AM05 run on CoNiCu2 intermetallic [#10], Zn substitutional on Cu (next to 2 Co, 6 Cu and 4 Ni), 25% Zn finished: average DOS within approximately ±0.4 eV of the Fermi level = 0.964 states/eV per atom, spin polarization around the Fermi energy = -49.00 %, total spin moment per cell = 3.286 Bohr magnetons, maximum site-projected spin moment = 1.434 Bohr magnetons
DFT-PBEsol run on TiFeCo4 [F-43m], Ni substituting for Co, 1 in 16 (remark: doubtful) finished: average DOS within approximately ±0.4 eV of the Fermi level = 1.201 states/eV per atom, spin polarization around the Fermi energy = -56.03 %, total spin moment per cell = 28.22 Bohr magnetons, maximum site-projected spin moment = 2.770 Bohr magnetons
DFT-r2SCAN run on palladium telluride (PdTe) [#160], neutral Te vacancy, 30-atom cell finished: average DOS within approximately ±0.4 eV of the Fermi level = 0.447 states/eV per atom
optB88-vdW run on LaYPd2 intermetallic [#123] finished: average DOS within approximately ±0.4 eV of the Fermi level = 0.829 states/eV per atom
rev-vdW-DF2 run on tin telluride (Sn5Te7) [#164], Br substitutional on Te (site 1 of 4), 1 in 21 finished: average DOS within approximately ±0.4 eV of the Fermi level = 0.531 states/eV per atom
HISS run on Nb2AlC MAX phase, Mg substitutional on Al, 25% Mg finished: average DOS within approximately ±0.4 eV of the Fermi level = 0.322 states/eV per atom
r2SCAN+SOC run on zirconium iridium nitride (Zr3IrN) [#63] finished: average DOS within approximately ±0.4 eV of the Fermi level = 0.534 states/eV per atom
optB88-vdW run on Ca6ZnGa [I4/mmm] finished: average DOS within approximately ±0.4 eV of the Fermi level = 0.857 states/eV per atom
WC run on A15 W3Si [#223], Ge substitutional on Si, 25% Ge finished: average DOS within approximately ±0.4 eV of the Fermi level = 0.434 states/eV per atom
DFT-PBEsol run on Mg12PdIn3 intermetallic [#123], neutral Mg vacancy (site 2 of 5), 32-atom cell finished: average DOS within approximately ±0.4 eV of the Fermi level = 0.426 states/eV per atom
optB88-vdW run on D022 TiAl3 [#139], Zr substitutional on Al (site 1 of 2), 1 in 27 finished: average DOS within approximately ±0.4 eV of the Fermi level = 0.491 states/eV per atom
DFT-HSE06 run on La3YGa4 intermetallic [#123] finished: average DOS within approximately ±0.4 eV of the Fermi level = 0.405 states/eV per atom
SOGGA run on strontium copper oxide (Sr2CuO3) [#71], Sc substitutional on Cu, 1 in 5 (remark: doubtful: the average over energy may be far from the value at the Fermi level itself, and can even change the other way) finished: average DOS within approximately ±0.4 eV of the Fermi level = 0.207 states/eV per atom
DFT-r2SCAN run on Nb3Rh7 intermetallic [#2], neutral N in an interstitial position, 30-atom cell finished: average DOS within approximately ±0.4 eV of the Fermi level = 0.629 states/eV per atom
DFT-HSE06 run on V2Ir9Ni intermetallic [#123] finished: average DOS within approximately ±0.4 eV of the Fermi level = 0.574 states/eV per atom
DFT-PBEsol run on Co2HfCSi [#63], neutral C vacancy, 30-atom cell finished: average DOS within approximately ±0.4 eV of the Fermi level = 0.694 states/eV per atom
DFT-r2SCAN run on La2CoPdC [P4/mmm], neutral La vacancy, 30-atom cell finished: average DOS within approximately ±0.4 eV of the Fermi level = 0.517 states/eV per atom
PBEsol+D3 run on Cu3AsS4 [#215], Sn substitutional on Cu, 1 in 12 finished: average DOS within approximately ±0.4 eV of the Fermi level = 0.401 states/eV per atom
DFT-PBEsol run on Ca5Ag intermetallic [#12], neutral Ag vacancy, 36-atom cell finished: average DOS within approximately ±0.4 eV of the Fermi level = 1.126 states/eV per atom
DFT-PBEsol run on iron boride (Fe2B) [#140], Li substitutional on Fe, 1 in 16 finished: average DOS within approximately ±0.4 eV of the Fermi level = 0.872 states/eV per atom, spin polarization around the Fermi energy = -5.75 %, total spin moment per cell = 23 Bohr magnetons, maximum site-projected spin moment = 1.677 Bohr magnetons
DFT-HSE06 run on Ti10Ge3Si3 [#189] finished: average DOS within approximately ±0.4 eV of the Fermi level = 0.426 states/eV per atom
DFT-HSE06 run on GeSi9C2 [#25], neutral Si vacancy (site 9 of 9), 48-atom cell finished: average DOS within approximately ±0.4 eV of the Fermi level = 0.075 states/eV per atom
DFT-HSE06 run on Ti2Rh9Zn intermetallic [#123] finished: average DOS within approximately ±0.4 eV of the Fermi level = 0.591 states/eV per atom
r2SCAN-L run on ZrNbAl4 intermetallic [#216], neutral Nb vacancy, 24-atom cell finished: average DOS within approximately ±0.4 eV of the Fermi level = 0.526 states/eV per atom
r2SCAN+SOC run on zirconium copper germanide (ZrCuGe2) [#129], Si substitutional on Ge (4-fold site), 1 in 16 finished: average DOS within approximately ±0.4 eV of the Fermi level = 0.361 states/eV per atom
DFT-PBEsol run on NiAl intermetallic [#141], neutral Al vacancy, 36-atom cell finished: average DOS within approximately ±0.4 eV of the Fermi level = 0.384 states/eV per atom
DFT-r2SCAN run on Fe2Co2PtNi intermetallic [#156], neutral Co antisite on the Pt site, 36-atom cell finished: average DOS within approximately ±0.4 eV of the Fermi level = 0.605 states/eV per atom, spin polarization around the Fermi energy = -58.24 %, total spin moment per cell = 65.34 Bohr magnetons, maximum site-projected spin moment = 3.134 Bohr magnetons
DFT-HSE06 run on NbRhCo2 intermetallic [#123] finished: average DOS within approximately ±0.4 eV of the Fermi level = 0.420 states/eV per atom
r2SCAN+SOC run on Ti6ZnBi intermetallic [#200], neutral Zn antisite on the Bi site, 32-atom cell finished: average DOS within approximately ±0.4 eV of the Fermi level = 1.295 states/eV per atom
DFT-HSE06 run on NbRu5NiAl5 intermetallic [#119], neutral N in an interstitial position, 24-atom cell finished: average DOS within approximately ±0.4 eV of the Fermi level = 0.133 states/eV per atom
BEEF-vdW run on BaNiGa2 intermetallic [#63] finished: average DOS within approximately ±0.4 eV of the Fermi level = 0.581 states/eV per atom
rVV10 run on TaMo3S4Te4 [#6], Sb substitutional on Te (site 3 of 4), 1 in 8 finished: average DOS within approximately ±0.4 eV of the Fermi level = 0.340 states/eV per atom